Computed values

DFT-r2SCAN gives Hf2IrN2 in I4/mmm a mean atoms-in-molecules (AIM) basin volume for Hf of 10.7 Å^3, a mean atoms-in-molecules (AIM) basin volume for Ir of 19.0 Å^3 and a mean atoms-in-molecules (AIM) basin volume for N of 10.6 Å^3. DFT-r2SCAN predicts that AuSc2Zn in Pmmn, no. 59 has a mean atoms-in-molecules (AIM) basin volume for Sc of 11.7 Å^3, a mean atoms-in-molecules (AIM) basin volume for Au of 30.4 Å^3 and a mean atoms-in-molecules (AIM) basin volume for Zn of 21.7 Å^3.